We ran rev-vdW-DF2 on the elementary step CCCHCCHCC* + * → CCHCCHCC* + C* on Ru(10-15) (remark: this method missed its lab check; the barrier may be too low, as DFT didn't follow the whole path) and found that its activation barrier from the adsorbed reactant is 1.23 eV.